{"compound": "clean (110) surface of molybdenum", "system": "band of the Si-H stretch of SiH bonded to three Mo (one mode per cell) at the reacting site before the step SiH3* → SiH2* + H* (earlier: SiH4 dissociates at its bond to H), cell area 1.1 nm²", "method": "PBEsol", "remark": "not checked against measurements", "infrared band strength per cell for out-of-plane polarisation [km/mol]": 29}
{"compound": "amorphous HfO2 surface with 6.7 OH groups per nm²", "system": "band of the bend of OH bonded to two Hf (the 3rd highest in wavenumber of 5 such; one mode per cell) at the reacting site before the step O-HfCl3* + H2O → O-HfCl2(OH)* + HCl (earlier: HfCl4 binds at O-H and loses Cl as HCl), cell area 1.2 nm²", "method": "PBEsol", "remark": "not checked against measurements; one small patch, and a learned potential made the glass; rough, from few k-points", "integrated IR absorption intensity per cell, summed over both in-plane polarisations [km/mol]": 21}
{"compound": "α-cristobalite SiO2(101) with 4.9 single silanols per nm²", "system": "band of the O-H stretch of OH bonded to Si (one mode per cell) at the reacting site after the step Hf-O-H* + TiCl4 → Hf-O-TiCl3* + HCl (earlier: HfCl4 binds at O-H and loses Cl as HCl, then H2O replaces the grafted group's Cl with OH, releasing HCl (three times)), 1.6 nm² cell", "method": "rev-vdW-DF2", "remark": "not checked against measurements; the product may have lower forms", "infrared band strength per cell for out-of-plane polarisation [km/mol]": 2.6}
{"compound": "otherwise H-covered Si(001)-2×1", "system": "band of the bend of GeH bonded to three Si (2 modes per cell) at the reacting site after the step Cl* + H* → HCl(g) (with one atom from each of two neighbouring top atoms that aren't dimerised (SiH-Cl and GeH-H); each site atom also has an outer H), 2.4 nm² cell", "method": "rev-vdW-DF2", "remark": "not checked against measurements; the product may have lower forms", "infrared band strength per cell for out-of-plane polarisation [km/mol]": 0.2}
{"compound": "β-Si3N4(0001) with 6.0 NH2 and 6.0 NH per nm²", "system": "band of the free N-H stretch of hydrogen-bonded NH2 bonded to Hf and Si (the lower in wavenumber of 2 such; one mode per cell) at the reacting site before the step N-H* + N-Hf(NH2)3* → (N)2Hf(NH2)2* + NH3 (earlier: HfCl4 binds at N-H and loses Cl as HCl, then NH3 replaces the grafted group's Cl with NH2, releasing HCl (three times)), 1.5 nm² cell", "method": "r2SCAN+rVV10", "remark": "not checked against measurements", "infrared band strength per cell for out-of-plane polarisation [km/mol]": 3.7}
{"compound": "hydroxylated α-Al2O3(0001) (15.3 bridging OH/nm²)", "system": "band of the bend of OH bonded to two Al and Ru (the 3rd highest in wavenumber of 3 such; 2 modes per cell) at the reacting site after the step O-H* + Ru(EtCp)2 → O-Ru(EtCp)* + EtCpH, cell area 1.4 nm²", "method": "rev-vdW-DF2", "remark": "not checked against measurements; the product may have lower forms", "infrared band strength per cell for out-of-plane polarisation [km/mol]": 38}
{"compound": "clean (0001) surface of ruthenium", "system": "band of the Ru-W stretch of W bonded to four F and three Ru (mixed with the Ru-F stretch of F bonded to Ru and W; one mode per cell) at the reacting site after the step WF5* → WF4* + F* (earlier: WF6 dissociates at its bond to F), cell area 1.0 nm²", "method": "rev-vdW-DF2", "remark": "not checked against measurements; the product may have lower forms", "infrared band strength per cell for out-of-plane polarisation [km/mol]": 7.6}
{"compound": "amorphous InGaZnO4 with 6.9 OH per nm²", "system": "band of the twist of SiH2 bonded to two O (mixed with the torsion of OH bonded to Si; one mode per cell) at the reacting site after the step O-SiH2(NEt2)* + H2O → O-SiH2(OH)* + HNEt2 (earlier: SiH2(NEt2)2 binds at O-H and loses NEt2 as HNEt2), 1.2 nm² cell", "method": "r2SCAN+rVV10", "remark": "not checked against measurements; one small patch, and a learned potential made the glass; the product may have lower forms", "infrared band strength per cell for out-of-plane polarisation [km/mol]": 1.2}